Calculated properties

Crystal & System & Functional & Remark & Result \\
\hline
the aqueous reaction HF + Y(OH)2(OYF(OH)(H2O))(H2O) → YF2(OH)(H2O) + Y(OH)3(H2O) & undissociated molecules at 1 mol/L in pure water, no explicit solvent & ωB97M-V/C-PCM//B3LYP-D4 & checked against only a few measurements & reaction free energy at 25 °C -18.8 kJ/mol \\
HF + GeCl(OH)3 reaction yielding HCl + GeF(OH)3 in water & undissociated molecules at 1 mol/L in pure water, no explicit solvent & PBE0-D3(BJ)/SMD//B3LYP-D4 & checked against only a few measurements; the continuum hydrates HF too weakly & reaction free energy at 25 °C 10.8 kJ/mol \\
NH2OH + SiF(OH)2(OSiH3) reaction yielding SiF(OH)2(ONH2) + SiH3(OH) in water & undissociated molecules at 1 mol/L in pure water, no explicit solvent & LC-ωPBE-D3(BJ)/SMD//B3LYP-D4 & checked against only a few measurements & reaction free energy at 25 °C 22.9 kJ/mol \\
formation of Si(OH)4 and GeF(OH)3 from HF and Si(OH)3(OGe(OH)3) in an aqueous medium & undissociated molecules at 1 mol/L in pure water, no explicit solvent & LC-ωPBE-D3(BJ)/SMD//B3LYP-D4 & checked against only a few measurements; the continuum hydrates HF too weakly & reaction free energy at 25 °C -25.0 kJ/mol \\
the aqueous reaction H2O + GeF3(SnH3) → GeF3(OH) + SnH4 & undissociated molecules at 1 mol/L in pure water, no explicit solvent & ωB97M-V/C-PCM//B3LYP-D4 & checked against only a few measurements & reaction free energy at 25 °C 32.6 kJ/mol \\
NH2OH + SiH(SiH3)3 reaction yielding SiH(ONH2)(SiH3)2 + SiH4 in water & undissociated molecules at 1 mol/L in pure water, no explicit solvent & PBE0-D3(BJ)/SMD//B3LYP-D4 & checked against only a few measurements & reaction free energy at 25 °C -30.6 kJ/mol \\
the aqueous reaction SiF3(N(SiH3)2) + H3PO4 → SiF3(OP(O)(OH)2) + SiH3(NHSiH3) & undissociated molecules at 1 mol/L in pure water, no explicit solvent & LC-ωPBE-D3(BJ)/SMD//B3LYP-D4 & checked against only a few measurements & reaction free energy at 25 °C -10.6 kJ/mol \\
aqueous reaction CH3C(O)OOH + H14Si9 (SMILES [SiH2]1[SiH]2[SiH2][SiH]3[SiH2][SiH]1[SiH2][SiH]3[SiH2]2) → CH3COOH + H14OSi9 (SMILES O[Si]12[SiH2][SiH]3[SiH2][SiH]([SiH2][SiH]1[SiH2]3)[SiH2]2) & undissociated molecules at 1 mol/L in pure water, no explicit solvent & ωB97M-V/C-PCM//B3LYP-D4 & checked against only a few measurements & reaction free energy at 25 °C -393.4 kJ/mol \\
H3PO4 + GeCl3(OGeH3) reaction yielding P(O)(OH)2(OGeCl3) + GeH3(OH) in water & undissociated molecules at 1 mol/L in pure water, no explicit solvent & ωB97M-V/SMD//B3LYP-D4 & checked against only a few measurements & reaction free energy at 25 °C 23.9 kJ/mol; reaction electronic energy 20.0 kJ/mol \\
HF + SiH2F(GeH3) reaction yielding SiHF2(GeH3) + H2 in water & undissociated molecules at 1 mol/L in pure water, no explicit solvent & PBE0-D3(BJ)/SMD//B3LYP-D4 & checked against only a few measurements; the continuum hydrates HF too weakly & reaction free energy at 25 °C -100.7 kJ/mol \\
reaction Si(CH3)3(NHSi(NH2)3) + HF = Si(CH3)3(NH2) + SiF(NH2)3 (aqueous, as written) & undissociated molecules at 1 mol/L in pure water, no explicit solvent & LC-ωPBE-D3(BJ)/SMD//B3LYP-D4 & checked against only a few measurements; the continuum hydrates HF too weakly & reaction free energy at 25 °C -83.0 kJ/mol \\
the aqueous reaction H3PO4 + Ge(OH)3(NHGe(OH)3) → P(O)(OH)2(OGe(OH)3) + Ge(OH)3(NH2) & undissociated molecules at 1 mol/L in pure water, no explicit solvent & ωB97M-V/SMD//B3LYP-D4 & checked against only a few measurements & reaction free energy at 25 °C -16.4 kJ/mol; reaction electronic energy -14.5 kJ/mol \\
SiF2(SiH3)2 + NH3 reaction yielding SiF2(NH2)(SiH3) + SiH4 in water & undissociated molecules at 1 mol/L in pure water, no explicit solvent & ωB97M-V/SMD//B3LYP-D4 & checked against only a few measurements & reaction free energy at 25 °C -93.8 kJ/mol; reaction electronic energy -86.1 kJ/mol \\
H2O + Ge(OH)2(GeH3)2 reaction yielding GeH4 + Ge(OH)3(GeH3) in water & undissociated molecules at 1 mol/L in pure water, no explicit solvent & PBE0-D3(BJ)/SMD//B3LYP-D4 & checked against only a few measurements & reaction free energy at 25 °C -15.2 kJ/mol \\
reaction Si(NH2)3(NHSi(OH)3) + H2O = Si(OH)(NH2)3 + Si(OH)3(NH2) (aqueous, as written) & undissociated molecules at 1 mol/L in pure water, no explicit solvent & ωB97M-V/C-PCM//B3LYP-D4 & checked against only a few measurements & reaction free energy at 25 °C -43.8 kJ/mol \\
the aqueous reaction HF + GeH2(OH)(GeH3) → H2 + GeHF(OH)(GeH3) & undissociated molecules at 1 mol/L in pure water, no explicit solvent & PBE0-D3(BJ)/SMD//B3LYP-D4 & checked against only a few measurements; the continuum hydrates HF too weakly & reaction free energy at 25 °C -44.2 kJ/mol \\
the aqueous reaction SiF2(OH)(CH3) + HF → CH4 + SiF3(OH) & undissociated molecules at 1 mol/L in pure water, no explicit solvent & ωB97M-V/C-PCM//B3LYP-D4 & checked against only a few measurements & reaction free energy at 25 °C -114.1 kJ/mol \\
the aqueous reaction HCl + Si(OH)3(OHf(OH)3) → Si(OH)4 + HfCl(OH)3 & undissociated molecules at 1 mol/L in pure water, no explicit solvent & ωB97M-V/C-PCM//B3LYP-D4 & checked against only a few measurements & reaction free energy at 25 °C -25.7 kJ/mol \\
formation of As(OH)2(OOH) and As(OH)3 from H2O2 and As(OH)2(OAs(OH)2) in an aqueous medium & undissociated molecules at 1 mol/L in pure water, no explicit solvent & LC-ωPBE-D3(BJ)/SMD//B3LYP-D4 & checked against only a few measurements & reaction free energy at 25 °C 0.7 kJ/mol \\
the aqueous reaction H3PO4 + Si(OH)3(OAl(OH)2(H2O)) → Si(OH)3(OP(O)(OH)2) + Al(OH)3(H2O) & undissociated molecules at 1 mol/L in pure water, no explicit solvent & PBE0-D3(BJ)/SMD//B3LYP-D4 & checked against only a few measurements & reaction free energy at 25 °C 25.3 kJ/mol \\
aqueous reaction H3PO4 + In(OH)2(NHIn(OH)2(H2O))(H2O) → P(O)(OH)2(OIn(OH)2(H2O)) + In(OH)2(NH2)(H2O) & undissociated molecules at 1 mol/L in pure water, no explicit solvent & LC-ωPBE-D3(BJ)/SMD//B3LYP-D4 & checked against only a few measurements & reaction free energy at 25 °C -50.5 kJ/mol \\
reaction SiF3(OSiH3) + H3PO4 → SiF3(OP(O)(OH)2) + SiH3(OH) in aqueous solution & undissociated molecules at 1 mol/L in pure water, no explicit solvent & ωB97M-V/C-PCM//B3LYP-D4 & checked against only a few measurements & reaction free energy at 25 °C 27.4 kJ/mol \\
the aqueous reaction SiH2F(GeH3) + H2O2 → H2O + SiHF(OH)(GeH3) & undissociated molecules at 1 mol/L in pure water, no explicit solvent & ωB97M-V/SMD//B3LYP-D4 & checked against only a few measurements & reaction free energy at 25 °C -439.7 kJ/mol; reaction electronic energy -457.4 kJ/mol \\
the aqueous reaction NH3 + Ti(OH)3(NHTi(OH)3) → Ti(OH)3(NH2) + Ti(OH)3(NH2) & undissociated molecules at 1 mol/L in pure water, no explicit solvent & ωB97M-V/C-PCM//B3LYP-D4 & checked against only a few measurements & reaction free energy at 25 °C -56.2 kJ/mol \\
the aqueous reaction Si(NH2)4 + H2O → NH3 + Si(OH)(NH2)3 & undissociated molecules at 1 mol/L in pure water, no explicit solvent & PBE0-D3(BJ)/SMD//B3LYP-D4 & checked against only a few measurements & reaction free energy at 25 °C -48.8 kJ/mol \\
CH3C(O)OOH + Si2H6 reaction yielding CH3COOH + SiH3(OSiH3) in water & undissociated molecules at 1 mol/L in pure water, no explicit solvent & PBE0-D3(BJ)/SMD//B3LYP-D4 & checked against only a few measurements & reaction free energy at 25 °C -476.6 kJ/mol \\